Computed values

Calculations on Ge2PdRuSr (space group I-4m2) with GGA-PBEsol yield an incompressibility of 95 GPa.

Calculations on Co2Ga2La (space group I4/mmm) with HSE yield a C33 of 124.4 GPa, a C44 of 42.65 GPa, an isotropic Poisson ratio (VRH) of 0.268, a polycrystalline longitudinal sound velocity of 4.638 km s⁻¹, a transverse wave speed c_T in a polycrystalline solid of 2.612 km s⁻¹ and an elastic-constant Debye temperature T_D of 335.2 K.

Calculations on ordered MgSe0.5Te0.5 (space group I-42d) (+0.75% equibiaxial strain in (100)) with HLE17 yield a calculated band gap of 3.24 eV.

With SCAN, we obtain for GeSi2 (space group I-4m2) (-2% biaxial strain in the (001) plane) an elastic strain energy of 9.500 meV per atom and a mean in-plane stress (negative in compression) of -3.710 GPa.

With SG4, we obtain for CuPt6Sb (space group Fm-3m) a lowest Γ-point phonon frequency excluding acoustic modes (imaginary reported as negative) of 32.04 1/cm.

Calculations on ordered InP0.5Sb0.5 (space group R3m) (at p = 3 GPa) with r²SCAN yield a V/N of 28.8 Å³ per atom.

Calculations on C6HfSn2Ti3 (space group P3m1) with LDA (remark: doubtful: it includes the strain energy of another functional's geometry) yield a ΔE_f of 0.21 eV per atom.

With LAK, we obtain for NiSiTa (space group F-43m) a V/N of 15.3 Å³ per atom.

Calculations on Sn2HfSiO8 (space group Imm2) with r²SCAN (remark: without LO-TO splitting) yield an ω_max(Γ) of 833 1/cm.

Calculations on As2Rb2Sn (space group Ibam) with GGA-PBEsol yield a ΔE_f of -0.40 eV per atom.

With GGA-PBEsol, we obtain for AlRh3 (space group Pm-3m) a ΔE_f of -0.44 eV per atom.

With RS-DDH, we obtain for ordered ZnTe0.75Se0.25 (space group Amm2) a calculated lowest direct bandgap of 1.862 eV.